Computed values

## Ca4PdAg3 (P4/mmm)
r²SCAN results
interband ε_2 at 3 eV: 3.9
interband ε_2 at 5 eV: 3.3

## CaPd3Ga5 (Cmcm, orthorhombic)
r²SCAN results
interband ε_2 at 3 eV: 10
interband ε_2 at 5 eV: 6.1

## ScCoBC (P4/nmm)
r²SCAN results
interband ε_2 at 0.5 eV: 55
interband ε_2 at 0.75 eV: 27
interband ε_2 at 1 eV: 32
interband ε_2 at 1.25 eV: 23
interband ε_2 at 1.5 eV: 24
interband ε_2 at 2 eV: 18

## V3WCr (C2/m)
r²SCAN results
interband ε_2 at 3 eV: 23
interband ε_2 at 5 eV: 13

## La4Rh7Sb6 (Im-3m, cubic)
r²SCAN results
interband ε_2 at 3 eV: 12
interband ε_2 at 5 eV: 11

## La8Cu2Au (C2/m)
r²SCAN results
interband ε_2 at 0.5 eV: 92
interband ε_2 at 0.75 eV: 66
interband ε_2 at 1 eV: 51
interband ε_2 at 1.25 eV: 40
interband ε_2 at 1.5 eV: 33
interband ε_2 at 2 eV: 23

## TiNbGeC (P-6m2, hexagonal)
r²SCAN results
interband ε_2 at 0.5 eV: 38
interband ε_2 at 0.75 eV: 35
interband ε_2 at 1 eV: 38
interband ε_2 at 1.25 eV: 28
interband ε_2 at 1.5 eV: 19
interband ε_2 at 2 eV: 16

## TaAu2Zn (P4/mmm, tetragonal)
r²SCAN results
interband ε_2 at 3 eV: 12
interband ε_2 at 5 eV: 11

## Zn2Sn (Cmcm)
r²SCAN results
interband ε_2 at 0.5 eV: 101
interband ε_2 at 0.75 eV: 86
interband ε_2 at 1 eV: 69
interband ε_2 at 1.25 eV: 65
interband ε_2 at 1.5 eV: 60
interband ε_2 at 2 eV: 30

## Mg2Cu3In3 (P6_3/mcm, hexagonal)
r²SCAN results
interband ε_2 at 3 eV: 6.9
interband ε_2 at 5 eV: 3.0

## Ta6AlSn (Pm-3, cubic)
r²SCAN results
interband ε_2 at 3 eV: 16
interband ε_2 at 5 eV: 11

## Ca2Ir2ZnAl (Ibam, orthorhombic)
r²SCAN results
interband ε_2 at 0.5 eV: 53
interband ε_2 at 0.75 eV: 44
interband ε_2 at 1 eV: 38
interband ε_2 at 1.25 eV: 27
interband ε_2 at 1.5 eV: 25
interband ε_2 at 2 eV: 21

## Lu2OsPd (P4/mmm, tetragonal)
r²SCAN results
interband ε_2 at 3 eV: 10
interband ε_2 at 5 eV: 12

## Yb2Pt2Pb (P4/mbm, tetragonal)
r²SCAN results
interband ε_2 at 3 eV: 12
interband ε_2 at 5 eV: 6.4

## La5GeBi4 (I4/m, tetragonal)
r2SCAN+rVV10 results
interband ε_2 at 0.5 eV: 16
interband ε_2 at 0.75 eV: 14
interband ε_2 at 1 eV: 12
interband ε_2 at 1.25 eV: 11
interband ε_2 at 1.5 eV: 9.1
interband ε_2 at 2 eV: 8.7

## NiGaAl (Pnma, orthorhombic)
r²SCAN results
interband ε_2 at 3 eV: 13
interband ε_2 at 5 eV: 9.1

## Y3MgPd2CuAl2 (Amm2, orthorhombic)
r²SCAN results
interband ε_2 at 0.5 eV: 67
interband ε_2 at 0.75 eV: 50
interband ε_2 at 1 eV: 31
interband ε_2 at 1.25 eV: 22
interband ε_2 at 1.5 eV: 18
interband ε_2 at 2 eV: 17

## Pd8InGe2 (C2/m, monoclinic)
r²SCAN results
interband ε_2 at 3 eV: 10
interband ε_2 at 5 eV: 6.0

## ScZr5P6 (C2/m)
r²SCAN results
interband ε_2 at 3 eV: 11
interband ε_2 at 5 eV: 9.4

## LaFe2Al2B (P4/mmm, tetragonal)
r²SCAN results
interband ε_2 at 0.5 eV: 60
interband ε_2 at 0.75 eV: 42
interband ε_2 at 1 eV: 27
interband ε_2 at 1.25 eV: 20
interband ε_2 at 1.5 eV: 19
interband ε_2 at 2 eV: 14

## PtAgAu (C2/m, monoclinic)
r²SCAN results
interband ε_2 at 3 eV: 11
interband ε_2 at 5 eV: 5.2

## Ca8MgPt2 (C2/m, monoclinic)
r²SCAN results
interband ε_2 at 0.5 eV: 72
interband ε_2 at 0.75 eV: 51
interband ε_2 at 1 eV: 34
interband ε_2 at 1.25 eV: 20
interband ε_2 at 1.5 eV: 14
interband ε_2 at 2 eV: 7.5

## Ca6Mg5Al (Immm, orthorhombic)
r²SCAN results
interband ε_2 at 3 eV: 5.9
interband ε_2 at 5 eV: 1.9

## NaTa2Te4 (C2/m, monoclinic)
r2SCAN+rVV10 results
interband ε_2 at 3 eV: 9.2
interband ε_2 at 5 eV: 12

## LuPtGe (Pnma, orthorhombic)
r²SCAN results
interband ε_2 at 0.5 eV: 30
interband ε_2 at 0.75 eV: 23
interband ε_2 at 1 eV: 21
interband ε_2 at 1.25 eV: 16
interband ε_2 at 1.5 eV: 18
interband ε_2 at 2 eV: 14

## NbPt12Sn3 (P4/mmm)
r²SCAN results
interband ε_2 at 0.5 eV: 26
interband ε_2 at 0.75 eV: 21
interband ε_2 at 1 eV: 27
interband ε_2 at 1.25 eV: 28
interband ε_2 at 1.5 eV: 29
interband ε_2 at 2 eV: 37

## TaSn2 (Fddd, orthorhombic)
r²SCAN results
interband ε_2 at 0.5 eV: 70
interband ε_2 at 0.75 eV: 45
interband ε_2 at 1 eV: 30
interband ε_2 at 1.25 eV: 23
interband ε_2 at 1.5 eV: 20
interband ε_2 at 2 eV: 20

## Nb3MoGa2C2 (P3m1, trigonal)
r²SCAN results
interband ε_2 at 0.5 eV: 34
interband ε_2 at 0.75 eV: 35
interband ε_2 at 1 eV: 35
interband ε_2 at 1.25 eV: 32
interband ε_2 at 1.5 eV: 19
interband ε_2 at 2 eV: 17

## SrCa8Pd6 (R-3, rhombohedral)
r²SCAN results
interband ε_2 at 3 eV: 6.2
interband ε_2 at 5 eV: 4.2

## BaSrAu2Sb2 (P-3m1, trigonal)
r2SCAN+rVV10 results
interband ε_2 at 3 eV: 9.4
interband ε_2 at 5 eV: 6.3

## La2Ni3Ga (Fmmm, orthorhombic)
r²SCAN results
interband ε_2 at 3 eV: 13
interband ε_2 at 5 eV: 4.6

## Sr2Cu3ZnSn4 (P-4m2, tetragonal)
r²SCAN results
interband ε_2 at 0.5 eV: 51
interband ε_2 at 0.75 eV: 26
interband ε_2 at 1 eV: 18
interband ε_2 at 1.25 eV: 14
interband ε_2 at 1.5 eV: 13
interband ε_2 at 2 eV: 8.6